First-principles data

Within BEEF-vdW, the (100) surface plane of tetragonal MgPdAu$_6$ [#139] (10.0 Å thin film) (remark: doubtful: it includes the strain energy of another functional's geometry) is found to have a γ$_{surf}$ of 1.0 J/m2.
Within DFT (PBEsol), the (110) surface plane of orthorhombic ordered Sn$_{0.5}$Si$_{1.5}$GeC [#42] (7.4 Å thin film) is found to have a γ$_{surf}$ of 1.1 J/m2.
Within DFT (PBEsol), the (11-20) surface of CaY3 [P-6m2] (5.4 Å film) is found to have a γ$_{surf}$ of 1.0 J/m2.
Within r2SCAN+rVV10, the (10$\bar{1}$0) surface plane of hexagonal La$_3$CoAl$_3$Si$_2$ [#189] (6.1 Å thin film) is found to have a γ$_{surf}$ of 1.3 J/m2.
Within DFT (PBEsol), the (110) surface plane of tetragonal WPd$_8$ [#139] (11.6 Å thin film) is found to have a γ$_{surf}$ of 1.8 J/m2.
Within SOGGA, the (001) surface plane of orthorhombic YbNiGa [#62] (7.3 Å thin film) (remark: doubtful: it includes the strain energy of another functional's geometry) is found to have a γ$_{surf}$ of 1.4 J/m2.
Within PET-OMat-S (machine-learned potential), the (110) surface plane of tetragonal Ni$_3$Cu [#123] (3.5 Å thin film) is found to have a γ$_{surf}$ of 2.2 J/m2.
The (100) surface plane of orthorhombic CaMgGe [#62] (11.1 Å thin film) was studied in MACE-MPA-0+D3(BJ) (machine-learned potential), where its γ$_{surf}$ equals 1.1 J/m2.
Within hybrid DFT (HSE06), the (100) surface of alpha-WB [I41/amd] (4.7 Å film) (remark: doubtful: it includes the strain energy of another functional's geometry) is found to have a γ$_{surf}$ of 3.9 J/m2.
Within DFT (r2SCAN), the (010) surface plane of orthorhombic Cd$_2$HgTe$_3$ [#31] (13.8 Å thin film) is found to have a γ$_{surf}$ of 0.1 J/m2.
The (100) surface plane of tetragonal Ca$_2$Rh [#140] (10.4 Å thin film) was studied in r2SCAN+SOC, where its γ$_{surf}$ equals 0.5 J/m2.
Within r2SCAN+SOC, the (11$\bar{2}$0) surface plane of rhombohedral La$_2$PTe [#160] (8.5 Å thin film) (remark: doubtful: it includes the strain energy of another functional's geometry) is found to have a γ$_{surf}$ of 1.0 J/m2.